ωB97M-V/C-PCM//B3LYP-D4 run on aqueous cleavage of the Sn-O bond of Sn(OH)3-OSn(OH)2CH3 (a cluster model of a tin-oxo resist) by F⁻, explicit solvation by 3 further H2O, 1 mol dm⁻³ etchant, mechanism in which the metal first coordinates the new ligand (remark: this method missed its lab check; the change with temperature is unreliable; the metal has fewer neighbors than in many solids, so may react far more easily than its film; the metal may hold too few waters; ωB97M-V's barriers on metals are below measured ones; forms with a further bridge, which can be much lower, were left out) finished: log10 of the Eyring rate constant per bond (s⁻¹) at 80 °C and 1 M etchant = 4.9
r2SCAN with HSE06 band edges run on baddeleyite-type hafnium dioxide, Mg interstitial, each chemical potential set to the energy per atom of the pure element (remark: a lower state may be missing; not checked against measurements) finished: E_form (EF at midgap) = -0.17 eV, equilibrium charge state for a mid-gap Fermi level = 2 e
DD-RSH-CAM run on zinc-blende boron monophosphide, C interstitial (remark: a lower state may be missing; unreliable, as a larger cell changes the relaxation energy greatly; this method missed its lab check on levels) finished: mean energy of the phonons coupled to hole capture by a centre of charge 0 = 68 meV
r2SCAN+rVV10 run on bare W(110) surface, reaction Hf(NMe2)4 → C8H23HfN4* + H* (by C-H scission; Hf(NMe2)4 = tetrakis(dimethylamido)hafnium) at a full inhibitor layer of butanal (bound by butanal → C4H7O* + ½ H2; 4.0 per nm²), cell footprint 1.48 nm² (remark: not checked against measurements; an unconfirmed saddle) finished: apparent activation energy relative to the separated reactants = 0.70 eV, activation barrier from the adsorbed state = 1.41 eV, ΔETS = ETS(with inhibitor) − ETS(without inhibitor), best site on each surface = 4.31 eV